formula; space group; theory; computed band gap E_g [eV]
ZrHfH2; Pmm2; GGA-PBE; 0.00
Al1 As6 Ga2 In3; #157; SCAN; 0.24